Simulation summary

Be₂Si₂As₃P (C2), niobium on the silicon site (NbSi) by r2SCAN with HSE06 band edges -> zero phonon line (electron capture at charge +1) 1.13 eV, relaxation energy (electron capture at charge +1) 0.08 eV, emission peak if radiative (electron capture at charge +1) 1.04 eV, emission width at 300 K (electron capture at charge +1) 0.16 eV
BiCoSe (P2₁3), bromine on the selenium site (BrSe), at the chemical potential limit most favorable to the defect by r2SCAN with HSE06 band edges -> formation energy with Fermi level at valence band top (charge +1) 0.64 eV, formation energy with Fermi level at valence band top (charge 0) 1.43 eV
SrCa8Sb6 (R-3), (11-23) surface, ending in 3 Ca over 3 Sb by r2SCAN+rVV10 -> outer atoms move out from slab middle (Ca) -0.10 Å
rocksaline MgMoN₂, molybdenum-on-nitrogen antisite defect (MoN) by r2SCAN with HSE06 band edges -> emission width at 300 K (electron capture at charge 0) 0.24 eV
Pd₇P₃ (101̄1) (R3̄), top layer Pd, then P by r2SCAN meta-GGA -> surface energy 1.2 J/m2
alpha-La₂S₃, lanthanum vacancy (VLa), Wyckoff position 4c at (0.14, 0.25, 0.2), growth conditions giving the defect its lowest formation energy by r2SCAN+rVV10 with HSE06 band edges (remark: further charges may be stable) -> formation energy with Fermi level at valence band top (charge +3) 1.66 eV, formation energy with Fermi level at valence band top (charge +1) 2.51 eV, formation energy with Fermi level at valence band top (charge 0) 3.66 eV, formation energy with Fermi level at valence band top (charge -1) 4.03 eV, formation energy with Fermi level at valence band top (charge -3) 5.71 eV
ZnIn₂Te₃Se (P1), tin on the indium site (SnIn), 1a position with (x, y, z) = (0.24, 0.76, 0.48) by HSE06 hybrid DFT -> transition level above valence band (+1/0) 1.18 eV, transition level below conduction band (+1/0) 0.46 eV, transition level above valence band (0/-1) 1.29 eV, transition level below conduction band (0/-1) 0.35 eV
defect chalcopyrite ZnGa2Te4 (I-4), Ga on Zn's site by HSE06 hybrid DFT (remark: further charges may be stable) -> transition level above valence band (+1/-1) 1.62 eV, transition level below conduction band (+1/-1) 0.18 eV
cubic Rb₂TiF₆ (3 3 1), top layer 2 F, then RbF, from the bulk band edges by HSE06 hybrid DFT -> ionization energy 10.2 eV
ordered W₀.₅Mo₀.₅S₂ (Cmm2), nitrogen on the sulfur site (NS), Wyckoff position 4e (0, 0.38, 0.83), at the chemical potential limit most favorable to the defect by r2SCAN+rVV10 with HSE06 band edges -> formation energy with Fermi level at valence band top (charge 0) 1.65 eV, formation energy with Fermi level at valence band top (charge -1) 1.75 eV
Ba₃CoNb₂O₉ (011̄2) (P3̄m1), top layer half a layer of O, then BaNbO, from the bulk band edges by r2SCAN+U -> electron affinity 2.6 eV
C15 NbCo2 (Fd-3m), (110) surface, ending in half a plane of Co over NbCo by r2SCAN meta-GGA -> tensile surface stress averaged over directions 1.9 N/m
SrSn₂I₆ (C2/m) by r2SCAN+rVV10 -> layer electron affinity 3.55 eV, layer thickness between outermost nuclei 3.71 Å, layer strain when freed 0.0 %, layer spacing in the crystal 7.02 Å, shortest contact between layers 4.17 Å
SrCa₂V₂O₈ (011̄2) (R3̄), top layer O, then Ca by r2SCAN meta-GGA -> outer atoms move out from slab middle (O) 0.18 Å
SrCd₂Sb₂ (101̄1) (P3̄m1), top layer Cd, then Sb by r2SCAN+rVV10 -> tensile surface stress averaged over directions 0.2 N/m
RbEr₂Cu₃S₅ (0 1 0) (Cmcm), top layer RbS₂, then 2 Cu by r2SCAN meta-GGA -> surface energy 0.5 J/m2